DFT results

Formula & System & Method & Remark & Transition level above valence band of amorphous In2O3 (+1/0) [eV] \\
\hline
near-interface oxygen vacancy in a-HfO$_{2}$/a-In$_{2}$O$_{3}$ & distance to interface 1 = 6.5 Å, in a-In$_{2}$O$_{3}$, In coordination number 4 & HISS & one site in one model; one charge is only metastable; the glass itself may hold the carrier; a charge may be bound only by the small cell; the same calculation in HSE06 missed its lab check & 3.11 \\